Computed values

[r²SCAN+U] K2Na4Co2O5 (space group P42/mnm): mean Bader basin volume (K) = 20.6 Å³, mean Bader basin volume (Na) = 8.9 Å³, mean Bader basin volume (Co) = 15.8 Å³, mean Bader basin volume (O) = 19.1 Å³
[r²SCAN+rVV10] MnSb4SeS6 (space group C2/m, monoclinic): mean Bader basin volume (Mn) = 12.0 Å³, mean Bader basin volume (Sb) = 21.5 Å³, mean Bader basin volume (Se) = 30.0 Å³, mean Bader basin volume (S) = 27.0 Å³